{"formula": "Y2SbTe", "sg": "#123", "case": "(1 1 0) slab, film 18.3 angstroms in thickness", "xc": "HSE06", "remark": "doubtful", "electronic DOS in a window of about ±0.2 eV centered on the Fermi energy [states/eV per atom]": 0.302}
{"formula": "TaW3S2Se6", "sg": "#25", "case": "V_Se (q = 0) center (site 1 of 3), 24-site supercell", "xc": "r²SCAN", "electronic DOS in a window of about ±0.4 eV centered on the Fermi energy [states/eV per atom]": 0.355}